{"compound": "PtAu intermetallic", "space_group": "P4/mmm, No. 123", "method": "EAM (force field)", "remark": "doubtful: the cell and its end members may not have kept one structure", "mixing enthalpy (reference states: Pt and Au, both in space group Fm-3m) [meV atom⁻¹]": 47.12}